Calculated properties

crystal & symmetry & case & method & remark & surface formation energy [J/m²] & measured \\
\hline
Zr6SiSb2 & P-62m & (10-10) surface, 19.5 Å film & PET-MAD-S 1.6 (machine-learned potential) & - & 1.51 & - \\
Cu$_{2}$SiS$_{3}$ & No. 44 & (100) face, slab thickness = 10.9 Å & r2SCAN+D4 & - & 0.46 & - \\
CaIr2Sn2 & P4/nmm & (110) surface, 8.7 Å film & PET-MAD-S 1.6 (machine-learned potential) & - & 1.09 & - \\
TaGe & P213 & (001) surface, 10.2 Å film & DFT-PBEsol & - & 2.13 & - \\
Cr$_{3}$CN & No. 63 & (110) face, slab thickness = 5.3 Å & DFT-HSE06 & doubtful: it includes the strain energy of another functional's geometry & 2.51 & - \\
CsKNaP & No. 164 & (10-10) face, slab thickness = 4.5 Å & r2SCAN+D3(BJ) & - & 0.30 & - \\
ordered Mg$_{0.5}$Cd$_{0.5}$S$_{0.5}$Se$_{0.5}$ & No. 123 & (110) face, slab thickness = 8.2 Å & PET-OMAD-S (machine-learned potential) & - & 0.31 & - \\
rock-salt scandium monoarsenide & No. 225 & (001) face, slab thickness = 10.8 Å & SevenNet-l3i5 (machine-learned potential) & - & 0.60 & - \\
CoPtCu$_{2}$ & No. 99 & (110) face, slab thickness = 5.6 Å & MACE-MPA-0 (machine-learned potential) & - & 1.68 & - \\
LaIrAs$_{2}$ & No. 166 & (11-20) face, slab thickness = 4.1 Å & PET-OMat-S (machine-learned potential) & - & 0.89 & - \\
alpha-iron sesquioxide & - & (11-20) face, slab thickness = 4.7 Å & DFT-PBEsol & doubtful: the cells may be in different spin or electronic states, so their differences needn't come from the stated change & 1.24 & Fe2O3 (R-3c): mean surface energy = 1.35 J/m² (300 K) \\
CrFe$_{3}$Ir$_{4}$ & No. 139 & (100) face, slab thickness = 9.3 Å & DFT-r2SCAN & doubtful: it includes the strain energy of another functional's geometry & 2.96 & - \\
Sc$_{2}$SnN & No. 166 & (11-20) face, slab thickness = 9.8 Å & SevenNet-l3i5 (machine-learned potential) & - & 0.94 & - \\
Zr2N2O & I4/mmm & (101) surface, 3.8 Å film & DFT-PBEsol & - & 0.97 & - \\
TaMo3 & C2/m & (100) surface, 7.9 Å film & optB88-vdW & doubtful: it includes the strain energy of another functional's geometry & 3.51 & - \\
MnNi$_{4}$Ge & No. 12 & (100) face, slab thickness = 7.5 Å & PET-OMat-S (machine-learned potential) & - & 2.18 & - \\